Computed values

Q: What does r²SCAN give for F solute at the Σ13 (510)/[001] symmetrical tilt grain boundary of bcc Mo (0.76 nm² per solute atom) (remark: only its sign was checked against measurements)?
A: The Rice-Wang change in the work of separation per solute atom (negative if embrittling) (solute left where the cleavage finds it) is -2.70 eV and the change in the work of separation per area (solute left where the cleavage finds it) is -0.57 J/m².

Task: estimate the RPBE result for W substituting for Ni at the Σ5 (310)[001] symmetric tilt grain boundary in CsCl-type NiAl (one solute atom per 0.78 nm²) (remark: not checked against measurements).
Answer: Rice-Wang change in the work of separation per solute atom (negative if embrittling) (solute left where the cleavage finds it) 1.26 eV